First-principles data

## on-surface decomposition of Al(N(CH3)2)2I* to Al(N(CH3)2)2* and I* on D0₂₃ ZrAl3(110) with Al termination
rev-vdW-DF2 results
Al-I distance in the transition state (breaking bond): 3.41 Å
magnitude of the transition state's imaginary frequency (rigid slab): 45 cm-1
net Bader charge on the adsorbate in the transition state: -1.36 e
zero-point correction to the forward barrier: -0.02 eV